Calculated properties

crystal & symmetry & case & theory & remark & result \\
\hline
tetragonal ScAl$_4$As$_5$ & I-4 & - & LDA & - & average volume per atom 23 Å³/atom \\
rhombohedral NaGeAs & R3m & - & vdW-DF & - & frequency of the lowest Γ-point optical mode (negative values denote imaginary frequencies) 87.59 1/cm \\
monoclinic LiHgBr$_3$ & C2/m & - & r²SCAN+D3(BJ) & - & density ρ 5.140 g/cm3; average nearest-neighbor distance ⟨d$_{NN}$⟩ 2.599 Å; unit cell dimension a 13.40 Å; lattice parameter b 3.966 Å; c-axis length 10.88 Å; angle β between the conventional lattice vectors a and c 91.72 deg \\
hexagonal NaAgLiSb & P6$_3$mc & +0.5% biaxial strain in the (0001) plane & PET-OMat-S (machine-learned potential) & - & frequency of the lowest Γ-point optical mode (negative values denote imaginary frequencies) 29.47 1/cm \\
monoclinic Pb$_5$Se$_4$Te & C2/m & -0.75% uniaxial strain along [001] & HSE & - & calculated energy band gap 0.8 eV \\
orthorhombic InAl$_2$NP$_2$ & Imm2 & - & GGA-PBEsol & doubtful: two programs disagree under PBEsol & harmonic average of the effective mass of holes over crystal directions 0.279 m₀ \\
trigonal SrSWO$_6$ & P3 & - & GGA-PBEsol & - & elastic Debye temperature θ$_D$ 271.8 K \\
monoclinic Fr$_2$Na$_3$Cl$_5$ & C2/m & - & HSE & - & average volume per atom 32 Å³/atom \\